fluorinated monoclinic HfO2(001) surface with 7.6 bridging F atoms per nm², surface Hf atom (bonded to 4 O and 2 F, and to F of the adsorbate; 1.1 Å below the adsorbate-free surface's top heavy atom; one of 2 alike) beside reacted hexafluorobutadiene (split into C4F5 (on Hf and O) and F (on Hf)), surface coverage 0.95 nm⁻²
functional: r2SCAN ΔSCF on r2SCAN+rVV10 geometries
remark: its lab check passed, but had no case like this; one of several forms of this termination; the surface is metastable, as it has a lower form; its calibration, in a metal, may not carry over; other products may be lower; less sure for a transition metal in a compound
core-level Hf 4f7/2 binding energy (from the vacuum level of the adsorbate-free surface, calibrated to one measured line): 22.71 eV

Si(100)-(2×1), with one H on each dimer atom, reaction Si-H* + CoCp(CO)2 → Si-Co(CO)2* + CpH (ligand exchange on a hydrogen-ended surface), 1.18 nm² cell
functional: HSE06-D3(BJ)//r2SCAN+rVV10 with a ωB97M-V cluster correction
remark: not checked against measurements
adsorption energy before reaction (negative if bound): -0.47 eV
reaction energy (from the separated reactants to the separated products): 0.64 eV
reaction energy (from the separated reactants to the adsorbed products, before desorption): -0.47 eV
desorption energy of the gaseous product: 1.11 eV

zinc-doped InAlP2 (P-4m2) containing 3.4×10²⁰ cm⁻³ of substitutional Zn_Al (3.12% of that sublattice), ordered alloy supercell, periodic charge-neutral doping, pristine r2SCAN lattice constants, SOC not included
functional: TASK on r2SCAN geometries
remark: the same calculation in HSE06 missed its lab check; the band edge that is followed isn't the host's outermost in this method
theoretical change in the band gap (undoped host with as many holes in jellium): 0.016 eV

the reaction SiH4* → SiH3* + H* on Co/Si-terminated CoSi(100) precovered with 1.9 (EtCp) per nm², 1.56 nm² cell
functional: rev-vdW-DF2
remark: this method missed its lab check on clean surfaces' barriers; the saddle has no imaginary mode on a rigid slab; the saddle is mainly another motion than the bond's breaking; the clean surface's value is doubtful; the clean surface's cell may differ in width
energy of the transition state less that on the clean surface, both relative to the gas: -0.13 eV

alpha-cristobalite SiO2 (101) surface carrying 4.9 × 10¹⁴ single silanols/cm², band of the O-H stretch of OH bonded to Si (one mode per cell) at the reacting site before the step Si-O-H* + HfCl4 → Si-O-HfCl3* + HCl (earlier: SiCl4 binds at O-H and loses Cl as HCl, then H2O replaces the grafted group's Cl with OH, releasing HCl (three times)), 1.6 nm² supercell
functional: DFT-PBEsol
remark: not checked against measurements
infrared intensity (per cell, field normal to the surface): 81 km/mol

amorphous In-Ga oxide (In:Ga = 1:2), nearest metal to an H on metal at interstitial H (charge -1)
functional: DFT-r2SCAN
remark: such values missed their lab check; a learned potential made the glass; some sites include a lasting rearrangement of the glass; most sites probably have a lower form
size of the quadrupole coupling C_Q of ⁷¹Ga (mean over 22 sites where that is Ga): 20.5 MHz
size of the quadrupole coupling C_Q of ⁷¹Ga (lowest of 22 sites where that is Ga): 10.1 MHz
size of the quadrupole coupling C_Q of ⁷¹Ga (highest of 22 sites where that is Ga): 35.4 MHz
scatter (1σ) of the size of the quadrupole coupling C_Q of ⁷¹Ga (over 22 sites where that is Ga): 8.0 MHz
size of the quadrupole coupling C_Q of ⁷¹Ga (mean over the 8 sites where it's bonded to 3 O and 1 H): 24.9 MHz
size of the quadrupole coupling C_Q of ⁷¹Ga (mean over the 12 sites where it's bonded to 4 O and 1 H): 16.0 MHz

bare C54-TiSi2(001), surface Ti atom (bonded to 8 Si, and to Cl of the adsorbate; 0.1 Å above the adsorbate-free surface's top heavy atom; one of 2 alike) beside intact adsorbed WCl5, coverage 0.64 per nm²
functional: PBEsol ΔSCF on r2SCAN+rVV10 geometries
remark: its lab check passed, but had no case like this; the thin slab distorts; the surface is metastable, as it has a lower form; at best metastable, as a reacted form is lower
core-level Ti 2p3/2 binding-energy shift (relative to the substrate's own line): 0.64 eV

Si3N4/GaN system (polar GaN orientations), Si atom (bonded to 4 N at 1.70 to 1.80 Å; 1.8 Å from the defect's centre; 2.6 Å into the amorphous Si3N4 from the interface at the Ga face (0001) of GaN) at an N dangling bond (backed by two Si) (charge -1; 3.2 Å into the amorphous Si3N4 from the interface at the Ga face (0001) of GaN) in a stack
functional: r2SCAN ΔSCF on HSE06 geometries
remark: atoms' shifts narrowly missed their lab check; one small model of the interface; the defect has rebonded away from its first site; the frozen core made Si's shifts 12% too large in test molecules
core-level Si 2p binding-energy shift (relative to the same atom without the defect): -0.80 eV

molybdenite (MoS2) [P63/mmc], nearest-neighbor O_S–W_Mo pair, 2H polytype, at the measured lattice, charge 0, atom: O with 1 W at 2.05 Å and 2 Mo at 2.08 Å, part of the defect
functional: r2SCAN ΔSCF
remark: such values missed their lab check
core-level O 1s binding-energy shift (relative to O on S's site at charge 0): 0.12 eV
initial-state part of the O 1s shift (relative to O on S's site at charge 0): 0.05 eV
final-state (screening) part of the O 1s shift (relative to O on S's site at charge 0): 0.07 eV

AlN(0001) with its top Al layer fully capped by OH and H2O in a 3:1 ratio, surface O atom (bonded to 2 H and Al; donating an H bond to Cl, donating an H bond to O; level with the adsorbate-free surface's top heavy atom) beside intact adsorbed AlCl3, surface coverage 1.00 nm⁻²
functional: r2SCAN ΔSCF on r2SCAN+rVV10 geometries
remark: its lab check passed, but had no case like this; the slab has an unscreened polarization field; the surface is metastable, as it has a lower form; the slab's own field lowers the top's lines by roughly 0.55 eV against the substrate's; a bond of the surface opens
core-level O 1s binding energy (from the vacuum level of the adsorbate-free surface, calibrated to one measured line): 537.80 eV

zinc-blende GaAs [F-43m], Si on As's site next to a vacancy of As, charge -1, spin 1/2, about C1 symmetry, nucleus: Ga with 3 As at 2.51 to 2.65 Å and 1 Ga at 2.90 Å, 3.57 Å from the atom with the most spin
functional: PBEsol on HSE06 geometries
remark: this charge is never the stable one
net spin on the atom (in its Voronoi cell): 0.046 electrons

a single Mo adatom at a B step (with a triangular microfacet) of Pd(111)
functional: RPBE
remark: the same calculation in r2SCAN+rVV10 missed its lab check on metal adatoms; the adatom is metastable, as it's lower once it enters or rearranges the surface; functionals disagree on its spin; the slab's magnetism may be an artefact
adsorption energy at the step's foot, from the free atom (negative if bound): -4.450 eV